Calculated properties

loss of a C atom from CCHC* to the Rh(111) surface, leaving CHC* + C* | rev-vdW-DF2 (remark: this method missed its lab check) | intrinsic activation energy of the surface step, from the adsorbed reactant 1.13 eV
wurtzite ZnO alloyed with Mg at 25% of the cation sites, zero pressure, one Zn36Mg12O48 SQS | r2SCAN+rVV10 | density ρ 5.041 g/cm3 | effective polar phonon frequency perpendicular to c 432 cm⁻¹ | effective polar-mode frequency along the c-axis 401 cm⁻¹
BC* dissociation into B* and C* on Ru(10-15) | RPBE//rev-vdW-DF2 (remark: not checked against measurements) | reaction energy with each species adsorbed separately -0.16 eV
CuAu-ordered GaAlAs2 (P-4m2), Cd on Ga's site, an ordered alloy | DFT-HSE06 | closest cadmium–arsenic distance, charge state 0 2.58 angstrom | Cd dopant offset from the lattice site at q = 0 0.01 angstrom | closest cadmium–arsenic distance, charge state -1 2.58 angstrom | Cd dopant offset from the lattice site at q = -1 0.01 angstrom